{"formula": "rhombohedral TiTaC₂", "sg": "No. 166", "case": "+1% biaxial strain parallel to (0001), zero out-of-plane strain", "xc": "DFT-r2SCAN", "near-Fermi-level density of states (DOS, window half-width ≈ 0.2 eV) [states/eV per atom]": 0.283, "average Fermi velocity [10⁵ m/s]": 7.086}
{"formula": "tetragonal Zn₂Sb", "sg": "No. 129", "xc": "DFT-PBE", "near-Fermi-level density of states (DOS, window half-width ≈ 0.2 eV) [states/eV per atom]": 0.442}
{"formula": "Ta2WCN2", "sg": "P-6m2", "xc": "DFT-r2SCAN", "near-Fermi-level density of states (DOS, window half-width ≈ 0.2 eV) [states/eV per atom]": 0.228}
{"formula": "PbSiSe3", "sg": "R3m", "xc": "LDA (VWN)", "near-Fermi-level density of states (DOS, window half-width ≈ 0.2 eV) [states/eV per atom]": 0.246}
{"formula": "cubic copper monoselenide", "sg": "No. 225", "xc": "DFT-r2SCAN", "near-Fermi-level density of states (DOS, window half-width ≈ 0.2 eV) [states/eV per atom]": 0.511, "average Fermi velocity [10⁵ m/s]": 8.328, "E − E(P63/mmc) [meV atom⁻¹]": 69.63}
{"formula": "orthorhombic RuPd₂Ni₃Si₃", "sg": "No. 38", "case": "under biaxial strain of +3% in the (001) plane", "xc": "DFT-PBE", "near-Fermi-level density of states (DOS, window half-width ≈ 0.2 eV) [states/eV per atom]": 0.508}
{"formula": "monoclinic TaNb₃As₂P₂", "sg": "No. 8", "case": "under biaxial strain of +1% in the (001) plane", "xc": "revPBE", "remark": "doubtful", "near-Fermi-level density of states (DOS, window half-width ≈ 0.2 eV) [states/eV per atom]": 0.169}
{"formula": "rhombohedral SnSi₇", "sg": "No. 146", "case": "lattice parameters set to GeSi₇ values", "xc": "DFT (LDA)", "near-Fermi-level density of states (DOS, window half-width ≈ 0.2 eV) [states/eV per atom]": 0.127}
{"formula": "rhombohedral InGaAsSb", "sg": "No. 160", "xc": "vdW-DF-C09", "near-Fermi-level density of states (DOS, window half-width ≈ 0.2 eV) [states/eV per atom]": 0.105}
{"formula": "monoclinic CoNi₂Cu", "sg": "No. 12", "case": "under biaxial strain of -2% in the (001) plane", "xc": "DFT-PBE", "near-Fermi-level density of states (DOS, window half-width ≈ 0.2 eV) [states/eV per atom]": 1.016, "average Fermi velocity [10⁵ m/s]": 2.685, "spin polarization P close to the Fermi level [%]": -66.43, "largest atomic spin magnetic moment [Bohr magnetons]": 1.693}
{"formula": "rhombohedral In₄SrP₂", "sg": "No. 166", "case": "lattice parameters set to Li₄SrP₂ values", "xc": "DFT-PBEsol", "near-Fermi-level density of states (DOS, window half-width ≈ 0.2 eV) [states/eV per atom]": 0.676}
{"formula": "tetragonal vanadium dioxide", "sg": "No. 136", "case": "lattice parameters set to NbO₂ values", "xc": "DFT-PBEsol", "near-Fermi-level density of states (DOS, window half-width ≈ 0.2 eV) [states/eV per atom]": 0.669, "spin polarization P close to the Fermi level [%]": 98.67, "largest atomic spin magnetic moment [Bohr magnetons]": 1.093}
{"formula": "monoclinic Co₂PtNi", "sg": "No. 12", "case": "+3.6% biaxial strain parallel to (001), zero out-of-plane strain", "xc": "SCAN", "near-Fermi-level density of states (DOS, window half-width ≈ 0.2 eV) [states/eV per atom]": 0.728, "average Fermi velocity [10⁵ m/s]": 3.886, "spin polarization P close to the Fermi level [%]": -55.00, "largest atomic spin magnetic moment [Bohr magnetons]": 2.078}
{"formula": "1T-MoTe2", "sg": "P-3m1", "xc": "rev-vdW-DF2", "near-Fermi-level density of states (DOS, window half-width ≈ 0.2 eV) [states/eV per atom]": 0.397}
{"formula": "PdNb₂S₆", "case": "nanosheet", "xc": "DFT-PBEsol", "near-Fermi-level density of states (DOS, window half-width ≈ 0.2 eV) [states/eV per atom]": 0.157}
{"formula": "Al2RuFeO6", "sg": "R3", "xc": "DFT-PBEsol", "remark": "doubtful: the average over energy may be far from the value at the Fermi level itself, and can even change the other way", "near-Fermi-level density of states (DOS, window half-width ≈ 0.2 eV) [states/eV per atom]": 0.745, "spin polarization P close to the Fermi level [%]": -7.62}